Computed values

[PBEsol] YTaO4 (P21): minimum first-shell coordination distance d_min of Ta = 1.969 Å, longest Ta–neighbour distance in the first coordination sphere = 2.145 Å
[PBEsol] Mo3NbTa (#8): minimum first-shell coordination distance d_min of Ta = 2.751 Å, longest Ta–neighbour distance in the first coordination sphere = 3.208 Å
[PBEsol] Ta2TiVC4 (P2/m): minimum first-shell coordination distance d_min of Ta = 2.187 Å, longest Ta–neighbour distance in the first coordination sphere = 2.203 Å
[PBE] Ta3Ge2Si4 (C2): minimum first-shell coordination distance d_min of Ta = 2.624 Å, longest Ta–neighbour distance in the first coordination sphere = 3.304 Å
[PBE] Ta2O5 (Cm): minimum first-shell coordination distance d_min of Ta = 1.870 Å, longest Ta–neighbour distance in the first coordination sphere = 2.287 Å
[PBE+D3(BJ)] PtTaSe4 (#10): minimum first-shell coordination distance d_min of Ta = 2.564 Å, longest Ta–neighbour distance in the first coordination sphere = 2.607 Å
[r²SCAN] Mo3W2Ta2 (#12): minimum first-shell coordination distance d_min of Ta = 2.744 Å, longest Ta–neighbour distance in the first coordination sphere = 2.791 Å
[PBEsol] ReTaAs3 (Cm): minimum first-shell coordination distance d_min of Ta = 2.535 Å, longest Ta–neighbour distance in the first coordination sphere = 3.279 Å
[r²SCAN] Nb2Ta4N3 (#8): minimum first-shell coordination distance d_min of Ta = 2.142 Å, longest Ta–neighbour distance in the first coordination sphere = 2.162 Å
[PBE] ordered Ta0.25Nb0.75N (#6), -1% uniaxial strain along [010] (remark: doubtful: the cell may not be fully relaxed): minimum first-shell coordination distance d_min of Ta = 2.096 Å, longest Ta–neighbour distance in the first coordination sphere = 2.124 Å
[r²SCAN] NbTa5N3 (#8): minimum first-shell coordination distance d_min of Ta = 2.142 Å, longest Ta–neighbour distance in the first coordination sphere = 2.166 Å
[PBE] NbTa2C3 (#12): minimum first-shell coordination distance d_min of Ta = 2.228 Å, longest Ta–neighbour distance in the first coordination sphere = 2.240 Å